Calculated properties

Within HSE, the Vac_{Tl}[0] defect (site 2 of 3) in trigonal Pd13Tl9 (P-3m1) (44-atom cell) is found to have a density of electronic states g(E) within roughly 0.4 eV on either side of the Fermi level of 0.309 states/eV per atom.
The Nb_{Ti} defect (next to 12 Ti) in tetragonal Ti4Zn (I4/mmm) (1 in 20) was studied in OFR2, where its density of electronic states g(E) within roughly 0.4 eV on either side of the Fermi level equals 1.206 states/eV per atom.
Au8Ag2InSn (C2/m) was studied in WC, where its density of electronic states g(E) within roughly 0.4 eV on either side of the Fermi level equals 0.278 states/eV per atom.
A neutral Sc-on-Zn antisite in ScPtZn (P31m) (27-atom cell) was studied in r²SCAN, where its density of electronic states g(E) within roughly 0.4 eV on either side of the Fermi level equals 0.639 states/eV per atom.
Within GGA-PBEsol, MgPd9Cu2 (P4/mmm) is found to have a density of electronic states g(E) within roughly 0.4 eV on either side of the Fermi level of 0.896 states/eV per atom.
Within GGA-PBEsol, trigonal HfZrC2 (P-3m1) is found to have a density of electronic states g(E) within roughly 0.4 eV on either side of the Fermi level of 0.155 states/eV per atom.
Within GGA-PBEsol, a neutral C interstitial in Cr8Ru (I4/mmm) (27-atom cell) is found to have a density of electronic states g(E) within roughly 0.4 eV on either side of the Fermi level of 1.003 states/eV per atom.
Within GFN1-xTB (tight binding), monoclinic TaWMo2Se8 (Cm) is found to have a density of electronic states g(E) within roughly 0.4 eV on either side of the Fermi level of 0.401 states/eV per atom.